amorphous Si0.6Ti0.4O2 on GaN was studied in r2SCAN with hybrid band edges (remark: a learned potential made the glass; this method failed a lab check: barrier for electrons), where its conduction band offset (Si0.6Ti0.4O2 minus GaN) equals 2.056 eV.

Within r2SCAN with HSE06 band edges, a Ti2In5/GaN(10-10) Schottky contact (remark: this method failed its lab check) is found to have an n-type Schottky barrier of 0.87 eV and a p-type Schottky barrier of 2.28 eV.

Within DFT-r2SCAN, a V3Si/Si(001) Schottky contact, with Ge segregation is found to have a γ_int of 1.16 J m⁻².

WSi2(001) (I4/mmm) on IrGe4(10-11) (P3_121) was studied in r2SCAN+rVV10, where its separation work equals 3.12 J m⁻², its d_min (film–substrate) equals 2.37 Å and its ΔΦ (WSi2 relative to IrGe4) equals 0.00 eV.

Within r2SCAN+rVV10, Pnma Ni3B(010) on F-43m BN(111)B (remark: this method failed a lab check: work of separation) is found to have a separation work of 3.89 J m⁻².

Within DFT-r2SCAN, Mn in contact with amorphous HfO2 (remark: a learned potential made the glass) is found to have a work function of the separated electrode of 4.330 eV and a work of separation with slabs frozen at the interface geometry of 3.119 J m⁻².

Ni2Ge(001) (Pnma) on TiSe2(0001) (P-3m1) was studied in r2SCAN+rVV10, where its separation work equals 1.49 J m⁻², its d_min (film–substrate) equals 2.21 Å and its ΔΦ (Ni2Ge relative to TiSe2) equals -0.71 eV.

Within r2SCAN+rVV10 with HSE06 band edges, P21/c ZnAs2(010) on I4/mmm Nd2O2Te(103) (remark: 4f levels left out) is found to have a valence-band edge of ZnAs2 above that of Nd2O2Te of -0.35 eV and a conduction-band edge of ZnAs2 above that of Nd2O2Te of -1.65 eV.

Pd3Sn(100) (Pm-3m) on LaAsTe(001) (Pnma) was studied in r2SCAN+rVV10 (remark: this method failed a lab check: work of separation), where its separation work equals 2.34 J m⁻².

SiO2(01-11) (P3_221) covered by As(0001) (R-3m) was studied in r2SCAN+rVV10 with HSE06 band edges (remark: this method failed a lab check: a barrier's change between two metals on one substrate), where its n-type Schottky barrier equals 3.19 eV and its p-type Schottky barrier equals 4.68 eV.

Sb(0001) on W2C(101) (ζ-Fe2N structure) was studied in r2SCAN+rVV10, where its ideal work of separation (W_sep) equals 1.58 J m⁻², its interfacial work of adhesion (bounded above by 2γ of the metal) equals 0.60 J m⁻², its wetting angle equals 0 ° and its film–substrate separation equals 2.23 Å.

1L-HfNI/1L-HfS2 was studied in r2SCAN+rVV10 with HSE06 band edges, where its conduction-band edge of HfNI above that of HfS2 equals 1.004 eV.

Within r2SCAN+rVV10, P6/mmm YSi2(10-10) on I-43d Bi4Si3O12(110) (remark: this method failed a lab check: work of separation) is found to have a separation work of 1.13 J m⁻².

Within r2SCAN+rVV10 with HSE06 band edges, a LaRhO3(001) (Pnma)/Ag2SO4(011) (Fddd) junction is found to have a valence-band edge of LaRhO3 above that of Ag2SO4 of 1.82 eV and a conduction-band edge of LaRhO3 above that of Ag2SO4 of 0.80 eV.

Within DFT-r2SCAN, an α-FeSi2/6H-SiC(000-1) Schottky contact is found to have a γ_int of 1.44 J m⁻².

HfC(100) (Fm-3m) on BeTe(110) (F-43m) was studied in r2SCAN+rVV10, where its d_min (film–substrate) equals 1.71 Å and its interfacial dipole equals -1.27 eV.

Within DFT-r2SCAN, crystalline Hf3Al on amorphous ZrO2 with 7 O/nm² between them (remark: a learned potential made the glass) is found to have a work function of the separated electrode of 3.915 eV and a work of separation with slabs frozen at the interface geometry of 3.570 J m⁻².

Within DFT-r2SCAN, CoSi2 on GaAs(001) is found to have a γ_int of 1.58 J m⁻².

Within r2SCAN+rVV10, TiO2(110) (P4_2/mnm) on Si(111) (Fd-3m) is found to have a d_min (film–substrate) of 1.70 Å.

Within r2SCAN+rVV10, HfO2(010) (Pbca) on TaC(100) (Fm-3m) (remark: an idealized interface; this method failed its lab check) is found to have a relaxed-ion inverse interface capacitance of -0.3 m²/F and an extra SiO₂-equivalent thickness with electronic and lattice screening of -0.1 Å.

Fm-3m K2SiF6(110) on Fd-3m Co3O4(110) was studied in r2SCAN+rVV10, where its separation work equals 0.65 J m⁻², its d_min (film–substrate) equals 2.07 Å and its interfacial dipole equals -1.00 eV.

Within r2SCAN+rVV10 with HSE06 band edges, Ia-3 Gd2O3(110) on Ia-3 Dy2O3(110) (remark: 4f levels left out) is found to have a valence-band edge of Gd2O3 above that of Dy2O3 of 0.06 eV and a conduction-band edge of Gd2O3 above that of Dy2O3 of -0.04 eV.

Within a dielectric-dependent hybrid+SOC, BaZrO3/SrZr0.5Ti0.5O3 on PbHfO3(001) (remark: this method failed a lab check: barrier for electrons) is found to have a conduction-band edge of SrZr0.5Ti0.5O3 above that of BaZrO3 of -0.629 eV.

ZnTe(110) (F-43m) on AlAs(100) (F-43m) was studied in r2SCAN+rVV10, where its separation work equals 0.84 J m⁻², its d_min (film–substrate) equals 2.32 Å and its interfacial dipole equals -1.17 eV.

Within r2SCAN+rVV10, ZrTe3(001) (P2_1/m) on FeS2(100) (Pa-3) is found to have a d_min (film–substrate) of 3.18 Å and an interfacial dipole of -0.17 eV.

R-3m LiPb(11-20) on F-43m ErNiSb(110) was studied in r2SCAN+rVV10 (remark: this method failed a lab check: work of separation), where its separation work equals 1.56 J m⁻².

Within r2SCAN+rVV10 with HSE06 band edges, a Sr2Si(100) (Pnma)/ZnSiO3(100) (C2/c) junction is found to have a valence-band edge of Sr2Si above that of ZnSiO3 of 4.34 eV and a conduction-band edge of Sr2Si above that of ZnSiO3 of -0.42 eV.

Within r2SCAN+rVV10, LaPt2(111) (Fd-3m) on MoO2(101) (P4_2/mnm) is found to have a separation work of 4.30 J m⁻², a d_min (film–substrate) of 2.33 Å and a ΔΦ (LaPt2 relative to MoO2) of -1.12 eV.

the β-Al1.5In0.5O3/β-Al0.5Ga1.5O3 heterojunction, (001) orientation, at the in-plane lattice constant of β-Ga2O3 was studied in a dielectric-dependent hybrid+SOC (remark: this method failed a lab check: barrier for holes), where its valence-band edge of β-Al1.5In0.5O3 above that of β-Al0.5Ga1.5O3 equals -0.323 eV.

Within HSE06+SOC, the Al0.1875Ga0.8125N/Al0.375Ga0.625N heterojunction, (0001) orientation, at the in-plane lattice constant of AlN is found to have a conduction-band edge of Al0.375Ga0.625N above that of Al0.1875Ga0.8125N of 0.287 eV, a calculated bandgap of Al0.1875Ga0.8125N of 3.693 eV and a calculated bandgap of Al0.375Ga0.625N of 4.133 eV.

IrMo in contact with amorphous SiO2 was studied in DFT-r2SCAN (remark: a learned potential made the glass), where its effective work function of the metal on the dielectric equals 4.358 eV and its work function of the separated electrode equals 4.372 eV.

Within DFT-r2SCAN, NiSi2(001)/Si(001) interface with Bi substituted for Si (1.69×10¹⁴ atoms/cm²) (remark: an idealized interface; this method failed its lab check) is found to have an energy at the Si site in bulk NiSi2 relative to the main interface site of 1.62 eV.